Computed values

Within r2SCAN+rVV10, I41/amd YVO4(100) on R-3m KSmS2(0001) is found to have a work of separation of 0.277 J/m², a shortest distance across of 2.69 Å and an interface dipole of 2.23 eV.

TiC(100) [Fm-3m] with a MoP2(010) [Cmc21] overlayer was studied in r2SCAN+rVV10, where its work of separation equals 1.61 J/m², its shortest distance across equals 1.77 Å and its contact potential equals 0.366 eV.

Within r2SCAN+rVV10, LiCl(100) [Fm-3m] with a CaMnO3(010) [Pnma] overlayer is found to have a work of separation of 1.36 J/m², a shortest distance across of 1.96 Å and an interface dipole of 0.279 eV.

ZrNi3(10-11) [P63/mmc] with an In(001) [I4/mmm] overlayer, coincidence cell 4 was studied in r2SCAN+rVV10, where its work of separation equals 3.31 J/m², its shortest distance across equals 2.49 Å and its contact potential equals -0.574 eV.

CaNb2O6(100) [Pbcn] with an InGaN2(100) [Pmc21] [wurtzite (11-20)] overlayer was studied in r2SCAN+rVV10, where its work of separation equals 1.18 J/m², its shortest distance across equals 2.27 Å and its interface dipole equals 2.82 eV.

Cmcm Ta3N5(001) on R-3m CdCl2(0001) was studied in r2SCAN+rVV10, where its work of separation equals 0.326 J/m², its shortest distance across equals 2.92 Å and its interface dipole equals 0.700 eV.

Within r2SCAN+rVV10, Ba2HfS4(001) [I4/mmm] with an Au(111) [Fm-3m] overlayer (remark: this method failed a lab check: work of separation) is found to have a work of separation of 0.849 J/m².

F-43m CdS(110) on F-43m ZnTe(110) was studied in r2SCAN+rVV10, where its work of separation equals 1.03 J/m², its shortest distance across equals 2.33 Å and its interface dipole equals 0.0376 eV.

Within r2SCAN+rVV10, LaAlO3(110) [Pm-3m] with a GaP(110) [F-43m] overlayer is found to have a work of separation of 1.57 J/m², a shortest distance across of 1.96 Å and an interface dipole of 1.70 eV.

Within r2SCAN+rVV10, KBrO3(11-20) [R3m] with a TaON(11-1) [P21/c] overlayer is found to have a work of separation of 0.866 J/m², a shortest distance across of 2.14 Å and an interface dipole of 1.57 eV.

Within r2SCAN+rVV10, Fm-3m Au(100) on P42/m PdS(100), fit 2 (remark: this method failed a lab check: work of separation) is found to have a work of separation of 1.46 J/m².

Pm-3m MgAu(110) on I41/amd Sn(100) was studied in r2SCAN+rVV10, where its work of separation equals 1.31 J/m², its shortest distance across equals 2.76 Å and its contact potential equals -0.0291 eV.